## gas-phase dissociative ionization e⁻ + La(vinyl)Cl2 → LaCl2 + C2H3⁺ + 2 e⁻
r2SCAN-D4//ωB97X-D3(BJ) results
remark: not checked against measurements
reaction threshold energy from thermochemistry at 0 K: 11.95 eV

## non-crystalline In-Zn oxide of metal composition In:Zn = 1:2, O atom (bonded to 2 In and 2 Zn; 3.01 Å from the defect) at an O vacancy holding two H (charge +2; as one H on metal and a hydroxyl; the missing O was bonded to 2 In and 2 Zn; nearest metals Zn at 1.9 Å, In at 2.0 Å, In at 2.3 Å, Zn at 3.0 Å and Zn at 3.5 Å)
HSE06 on r2SCAN geometries results
remark: such values missed their lab check; a learned potential made the glass
¹⁷O C_Q: 2.80 MHz

## antipolar orthorhombic (Pbca) Hf0.5Zr0.5O2 with Ge on 6.25% of the cation sites, clamped to the polar phase's (001) plane at +3% biaxial strain, in its own lowest orientation, one quasi-random Hf15Zr15Ge2O64 cell
DFT (PBEsol) results
remark: not checked against measurements
relative energy ΔE (vs. monoclinic film): 132.2 meV per formula unit

## amorphous indium gallium zinc oxide with an atomic ratio of In:Ga:Zn = 2:2:1, O atom (bonded to 3 In at 2.05 to 2.12 Å), quenched sample no. 8, free of defects
LAK on r2SCAN geometries results
remark: such values missed their lab check; a learned potential made the glass
¹⁷O C_Q: -2.97 MHz

## MoO2Cl2 adsorbed on bare Al(111), coverage 0.91 per nm², intact
r2SCAN+rVV10 results
remark: partly dissociated, with a bond stretched by over 18%; at best metastable, as a reacted form is lower in r2SCAN+rVV10
minimum Mo-Al distance between adsorbate Mo and surface Al: 2.48 Å
minimum Cl-Al distance between adsorbate Cl and surface Al: 2.31 Å
minimum O-Al distance between adsorbate O and surface Al: 1.79 Å
largest Δd(Mo-Cl) on adsorption: 0.439 Å
largest Δd(Mo-O) on adsorption: 0.184 Å

## adsorbed MoOCl4 on hydroxylated alpha-Al2O3(0001), 15.3 bridging OH/nm², adsorbed without dissociation, 0.73/nm²
r2SCAN+rVV10 results
remark: a bond of the surface opens
energy cost of deforming the surface to its adsorbed geometry: 1.78 eV
adsorbate distortion energy: 1.69 eV
interaction energy of the deformed adsorbate and surface: -4.39 eV
change in nonlocal dispersion energy on adsorption: -0.48 eV
zero-point vibrational energy difference upon adsorption: 0.02 eV
maximum harmonic frequency of the adsorbate: 982 cm^-1

## gas-phase dissociation Cp → C5H4 (SMILES [C]1C=CC=C1) + H, parent molecule: cyclopentadienyl radical
r2SCAN-D4//ωB97X-D3(BJ) results
remark: not checked against measurements
bond dissociation energy at 0 K: 4.65 eV

## gaseous InC8H18NO in the saturated vapor over solid In2(C6H12NO)2(Me)4 (C6H12NO has SMILES CC([O-])=NC(C)(C)C), molecular crystal, space group P-1, hypothetical packing copied from the Al analogue
r2SCAN-D4//rev-vdW-DF2 results
remark: the same calculation in rev-vdW-DF2 missed its lab check on differences between like compounds; melting and decomposition are ignored; this method overstates metal-organics' vapor pressures, on average over tenfold
vapour-phase mole fraction at the temperature where the vapour pressure reaches 1 Torr: 0.17

## CH3CH(CH2)NC(CH3)NCH(CH3)CH3* → CH3CH(CH3)NC(CH3)NC(CH2)CH3* + H* on Co/Si-terminated CoSi(100)
harmonic transition-state theory on optB88-vdW//rev-vdW-DF2 results
remark: the same calculation in rev-vdW-DF2 missed its lab check on barriers; the barrier may be too low, as DFT didn't follow the whole path
lg(k_fwd/s⁻¹) at 200 °C: 4.4
lg(k_fwd/s⁻¹) at 300 °C: 5.9
lg(k_fwd/s⁻¹) at 400 °C: 7.0
log10 of the reverse rate coefficient in s⁻¹ per surface site at 300 °C, for unit coverages of the reacting species: 4.7

## amorphous InGaZnO4 (cooled at 270 K/ps), O atom (neighbours Ga at 1.86 Å (which has 4 O), Zn at 1.92 Å (4 O), In at 2.22 Å (4 O); 2.57 Å from the defect) at an O vacancy holding one H (charge 0; as H on metal; the missing O was bonded to 2 In and 2 Zn; nearest metals Zn at 1.7 Å, Zn at 1.7 Å, In at 2.7 Å, Ga at 3.0 Å and In at 3.2 Å)
DFT (r2SCAN) results
remark: not checked against measurements; a learned potential made the glass; the structure isn't a minimum in HSE06; it may ionize in a larger cell; this form is never the stable one in HSE06
¹⁷O Fermi contact term: -55.6 MHz
¹⁷O hyperfine tensor eigenvalue closest to zero: -42.7 MHz
¹⁷O hyperfine tensor eigenvalue of second-largest magnitude: -42.8 MHz
oxygen-17 principal hyperfine parameter A of largest magnitude: -81.4 MHz

## the gas-phase protolysis BCl3 + N2H4 → BCl2NHNH2 + HCl
PW6B95-D3(BJ)//ωB97X-D3(BJ) results
remark: the same calculation in ωB97M-V missed its lab check on activation energies
298 K activation enthalpy for the singlet channel measured from the separated-reactant asymptote: 5.8 kJ mol⁻¹

## the aqueous oxidation of the Si-Ge bond of SiH2(GeH3)-GeH3 (a cluster model of SiGe) by peracetic acid with HF, 3 further explicit waters, etchant at 1 mol/L, its parts already together, one-step oxidation
ωB97M-V/C-PCM//B3LYP-D4 results
remark: this method missed its lab check; ωB97M-V's barriers for Ge and SiGe are far above those from measured etch rates
Gibbs free energy barrier at 25 °C (largest rise from the reactants or any preceding minimum): 129.3 kJ mol⁻¹
log10 of the Eyring rate constant per bond (s⁻¹) at 25 °C and 1 M preassociated etchant: -9.9

## TaF3(ads) → TaF2(ads) + F(ads) on Al-terminated Al3Ta(110)
harmonic transition-state theory on rev-vdW-DF2 results
remark: this method missed its lab check on barriers
lg(k_fwd/s⁻¹) at 200 °C: 9.3
lg(k_fwd/s⁻¹) at 300 °C: 9.9
lg(k_fwd/s⁻¹) at 400 °C: 10.4
log10 of the reverse rate coefficient in s⁻¹ per surface site at 300 °C, for unit coverages of the reacting species: 11.3
log10 of the reaction probability per incident gas molecule at 300 °C: 0.0

## Er-substituted m-phase Hf0.5Zr0.5O2 (P21/c) with an Er cation fraction of 18.8% and a compensating O-vacancy fraction of 4.69%, unstressed, disorder represented by a single Hf13Zr13Er6O61 quasirandom cell
r2SCAN+rVV10 results
average clamped static dielectric constant: 17.5
lowest principal static dielectric constant at constant strain: 15.5
intermediate principal static dielectric constant at constant strain: 18.0
highest principal static relative permittivity at constant strain: 19.0

## bixbyite In2O3 (Ia-3), interstitial Cu, in the lowest form on its migration path
DFT (PBEsol) results
remark: not checked against measurements
relaxation volume in charge state +1 with the Fermi level at the valence band maximum: 11.7 Å3
relaxation volume of the defect with charge +1, electron chemical potential at the CBM: 17.0 Å3

## gas-phase reaction CrO(OH)⁻ → Cr(OH)⁻ + O
ωB97M-V//ωB97X-D3(BJ) results
remark: not checked against measurements; unsure, as CCSD(T) disagrees
fragmentation energy at 0 K: 5.53 eV

## V_O in a-In-Ga-Zn-O (In:Ga:Zn = 1:1:4), 156-atom supercell, sample 2
HSE06 (relaxed in HSE06) + transition-state theory with r2SCAN prefactors results
remark: a learned potential made the glass; not checked against measurements; corrected for the glass's own relaxation
log10 D_eff [cm²/s] (T = 400 °C, EF = CBM, trapping at q = 0): -10.7

## clean C54-TiSi2(001), butanethiol adsorbed, 1.57 nm² of surface per supercell
r2SCAN+rVV10 results
remark: not checked against measurements; the slab has a lower form
adsorption energy for molecular (undissociated) adsorption, negative if favorable: -1.44 eV

## gas-phase ligand exchange via proton transfer TiBr4 + (CH3)2NNH2 → Ti(CH3N(CH3)NH)Br3 + HBr
ωB97X-D3(BJ) results
Ti-N distance (new bond, first product): 1.83 Å
Mayer bond order of the new Ti-N bond in the first product: 1.46
q_Hirshfeld(Ti) in product 1: 0.34 e
newly formed H–Br bond distance in product 2: 1.42 Å
Mayer bond order of the new H-Br bond in the second product: 0.99

## aqueous cleavage of the Sb-O bond of Sb(OH)2-OSb(OH)2 (a cluster model of the native oxide of a III-V compound of Sb) by HCl, 3 extra explicit H2O, [preassociated etchant] = 1 M, associative mechanism
r2SCAN-D4/SMD//B3LYP-D4 results
remark: this method missed its lab check; no saddle was found, so a constrained structure stands in for it
Gibbs energy ΔG of the Sb–O bond-breaking transition state TS3 at 25 °C referenced to infinitely separated reactants: -0.9 kJ mol⁻¹

## SiGe (F-43m) with Al on 1.56% of the Si sites (3.7×10²⁰ cm⁻³), ordered alloy, periodic array of neutral dopants, at the undoped r2SCAN lattice, no spin-orbit coupling
DFT (r2SCAN) results
remark: not checked against measurements
depth of the Fermi level below the VBM: 0.185 eV
distance of the Fermi level below the bottom of the conduction band: 0.924 eV

## rutile GeO2 (P4_2/mnm), Al–vacancy complex (AlGe–VO), charge +1, atom: Al with 5 O at 1.76 to 1.88 Å, part of the defect
HSE06 ΔSCF on r2SCAN geometries results
remark: such values missed their lab check, which had only other elements
Al 2p XPS chemical shift vs. Al on the Ge site (q = -1): 1.06 eV

## polar orthorhombic (Pca21) Hf0.25Zr0.75O2, stress-free, one quasi-random Zr24Hf8O64 cell
DFT (PBEsol) results
remark: not checked against measurements
BH: 212 GPa
isotropic aggregate shear modulus, (GV + GR)/2: 106 GPa

## Ge(100)-(2×1), with one H on each dimer atom, band of the umbrella of CH3 bonded to N (2 modes per cell) at the reacting site after the step Ge-H* + SiMe3(NMe2) → Ge-NMe2* + SiHMe3, 1.3 nm² cell
DFT (PBEsol) results
remark: not checked against measurements; the product may have lower forms
infrared intensity I⊥ (per cell, field perpendicular to the surface plane): 2.7 km/mol

## bare Mo(110), surface Mo atom (bonded to 10 Mo, and to O of the adsorbate; 0.1 Å above the adsorbate-free surface's top heavy atom; one of 2 alike) beside intact adsorbed butanal, coverage 0.89 per nm²
r2SCAN ΔSCF on r2SCAN+rVV10 geometries results
remark: its lab check passed, but had no case like this
binding energy of the Mo 3d5/2 photoemission line (zero at the Fermi level, calibrated using one measured line): 227.87 eV
Mo 3d5/2 binding energy shift relative to the substrate peak: -0.03 eV
initial-state contribution to the Mo 3d5/2 core-level shift relative to the substrate peak: 0.12 eV
final-state contribution to the Mo 3d5/2 core-level shift relative to the substrate peak: -0.15 eV

## a-In-Zn-O (In:Zn = 1:3) containing an H_i defect, site-averaged
HISS + transition-state theory with r2SCAN prefactors results
remark: a learned potential made the glass; not checked against measurements; in r2SCAN it would probably ionise first at some sites; a larger cell would probably lower r2SCAN's barrier at some sites
log10(rate/s⁻¹) at T = 100 °C, metal-bound H hopping to another metal by the lowest-barrier path, charge -1: 3.1
log10(rate/s⁻¹) at T = 250 °C, metal-bound H hopping to another metal by the lowest-barrier path, charge -1: 5.9
log10(rate/s⁻¹) at T = 400 °C, metal-bound H hopping to another metal by the lowest-barrier path, charge -1: 7.5

## Si3N4 on the polar faces of Al0.25Ga0.75N, Si atom (bonded to 4 N at 1.70 to 1.87 Å; 3.1 Å from the defect's centre; 2.2 Å into the amorphous Si3N4 from the interface at the metal face (0001) of Al0.25Ga0.75N) at an N dangling bond (backed by two Si) (charge +1; 3.5 Å into the amorphous Si3N4 from the interface at the metal face (0001) of Al0.25Ga0.75N) in a stack
r2SCAN ΔSCF on HSE06 geometries results
remark: atoms' shifts narrowly missed their lab check; one small model of the interface; the frozen core made Si's shifts 12% too large in test molecules
Si 2p core-level shift with respect to the mean binding energy in the interior of a-Si3N4 without the defect: 0.55 eV

## a bilayer of WSSe (S-W-Se from the bottom) on MoSSe (Se-Mo-S from the bottom) in AbA CbC stacking, sites lettered from the bottom, anions in capitals, strained to a common lattice
HSE06-D3(BJ) on r2SCAN+rVV10 geometries results
remark: not checked against measurements; sensitive to the layer spacing, which this method didn't relax
E − E(AbA BaB): 9.63 meV per unit cell

## aqueous oxidation of the Si-Si bond of SiH(OH)-SiH2 in the ring SiH(OH)(SiH2)4 (a cluster model of amorphous silicon) by H2O2, 3 extra explicit H2O, [etchant] = 1 M, multistep oxidation pathway
LC-ωPBE-D3(BJ)/SMD//B3LYP-D4 results
remark: this method missed its lab check
Gibbs free energy of association of the separated reactants into the reactant complex at 25 °C: 23.7 kJ mol⁻¹
ΔG‡(TS1) relative to separated reactants (Si–O formation + 3 H transfers, 25 °C): 78.2 kJ mol⁻¹
Gibbs free energy of the intermediate (adduct) relative to the separated reactants at 25 °C: 76.7 kJ mol⁻¹
G(TS2) − G(separated reactants) for Si–O bond making, Si–Si and O–O bond breaking and H transfer at 25 °C: 107.1 kJ mol⁻¹
Gibbs free energy of the product complex relative to the separated reactants at 25 °C: -502.5 kJ mol⁻¹

## gaseous GeMe(SiH3), name: methyl(silyl)germanium
ωB97X-D3(BJ) results
E_ZPE: 1.634 eV

## all-amorphous Al2O3-on-SiO2 stack, O atom (bonded to 1 Si at 1.60 Å and 1 Al at 1.71 Å with an angle of 119°; 3.6 Å from the defect's centre; 1.1 Å into the amorphous SiO2 from the interface) at interstitial H (charge -1; 1.5 Å into the amorphous Al2O3 from the interface) in a stack
r2SCAN ΔSCF on HSE06 geometries results
remark: atoms' shifts narrowly missed their lab check; one small model of the interface; includes this model's interface dipole
O 1s core-level shift with respect to the mean binding energy in the interior of a-Al2O3 without the defect: -0.67 eV

## beta-N4Si3 (P6_3/m), Rh replacing Si (RhSi), overall spin moment 1 μB when the defect charge is 0, 2 μB when it is -1
hybrid DFT (HSE06) results
remark: such barriers missed their lab check, and real ones can be far lower
non-radiative hole-capture barrier by Marcus theory, starting from charge state -1: 0.70 eV